orthorhombic BaAuScSe<sub>2</sub>S in #63 was studied in HSE06, where its calculated E<sub>g</sub>^dir equals 1.91 eV, its calculated band gap including spin-orbit coupling equals 1.63 eV and its calculated smallest same-k valence-to-conduction gap with SOC equals 1.88 eV.

RbBa2PaS5 in Immm was studied in r2SCAN+rVV10, where its calculated E<sub>g</sub>^dir equals 1.87 eV and its calculated band gap including spin-orbit coupling equals 1.62 eV.

Within HSE06, monoclinic SrAu(SeO<sub>3</sub>)<sub>2</sub> in #15 is found to have a calculated E<sub>g</sub>^dir of 2.37 eV and a calculated band gap including spin-orbit coupling of 2.30 eV.

Within HSE06, orthorhombic MgFe<sub>2</sub>O<sub>5</sub> in #63 is found to have a calculated E<sub>g</sub>^dir of 1.44 eV.

orthorhombic BaUPO<sub>2</sub> in #63 was studied in r²SCAN, where its calculated E<sub>g</sub>^dir equals 0.40 eV and its calculated band gap including spin-orbit coupling equals 0.25 eV.

MgRhTeO6 in P-31c was studied in HSE06, where its calculated E<sub>g</sub>^dir equals 1.02 eV.

trigonal RbAcCr<sub>2</sub>O<sub>8</sub> in #164 was studied in HSE06, where its calculated E<sub>g</sub>^dir equals 4.29 eV, its calculated band gap including spin-orbit coupling equals 4.26 eV and its calculated smallest same-k valence-to-conduction gap with SOC equals 4.26 eV.

monoclinic K<sub>4</sub>OSe in #14 was studied in HSE06, where its calculated E<sub>g</sub>^dir equals 2.42 eV and its calculated band gap including spin-orbit coupling equals 2.42 eV.

tetragonal Ra<sub>2</sub>FeNpO<sub>6</sub> in #139 was studied in HSE06, where its calculated E<sub>g</sub>^dir equals 2.50 eV.

Within HSE06, C2H10N2O6P2Zn2 in P21/c is found to have a calculated E<sub>g</sub>^dir of 7.15 eV and a calculated band gap including spin-orbit coupling of 7.09 eV.

Within HSE06, BaGaF5 in C2/c is found to have a calculated E<sub>g</sub>^dir of 8.27 eV and a calculated band gap including spin-orbit coupling of 8.24 eV.

Within HSE06, orthorhombic GaIrSe<sub>3</sub> in #62 is found to have a calculated E<sub>g</sub>^dir of 2.36 eV, a calculated band gap including spin-orbit coupling of 2.23 eV and a calculated smallest same-k valence-to-conduction gap with SOC of 2.25 eV.

Within HSE06, tetragonal ordered BaCd<sub>0.5</sub>Zn<sub>0.5</sub>AsF in #115 is found to have a calculated E<sub>g</sub>^dir of 1.28 eV and a calculated band gap including spin-orbit coupling of 1.19 eV.

Within r2SCAN+rVV10, monoclinic Pb<sub>2</sub>CdO<sub>2</sub>BrCl in #8 is found to have a calculated E<sub>g</sub>^dir of 2.81 eV and a calculated band gap including spin-orbit coupling of 2.46 eV.

Within HSE06, monoclinic KBaAsS<sub>4</sub> in #11 is found to have a calculated E<sub>g</sub>^dir of 2.92 eV and a calculated band gap including spin-orbit coupling of 2.92 eV.

Within HSE06, triclinic NbV<sub>3</sub>(PO<sub>4</sub>)<sub>6</sub> in #1 is found to have a calculated E<sub>g</sub>^dir of 2.08 eV.